Within r2SCAN molecular dynamics, the recoil ejection of HfBr from the surface of initially bare monoclinic HfO2(-111), then modified (O replaced by 2 Br: 0.8 per nm²) (kick along the outward normal to the group HfBr as a whole with ligands that it shared with its neighbours, which has 6 Hf-O and 1 Br-Hf bonds to the surface and whose Hf lies 2.67 Å below the highest atom, 1.31 nm² cell at 0 K, one trajectory after a recoil of 20.61 eV, the departing fragment being the kicked atoms with any ligands that hung on them, less any that have broken away) is found to have a sphere-integrated spin magnetization of the escaping fragment at 120.48 fs of 0.00 μB, a sphere-integrated spin magnetization of the escaping fragment at 143.96 fs of 0.00 μB, a sphere-integrated spin magnetization of the escaping fragment at 170.73 fs of 0.00 μB, a sphere-integrated spin magnetization of the escaping fragment at 199.67 fs of 0.00 μB, a sphere-integrated spin magnetization of the escaping fragment at 229.71 fs of 0.00 μB and a sphere-integrated spin magnetization of the escaping fragment at 262.84 fs of 0.00 μB.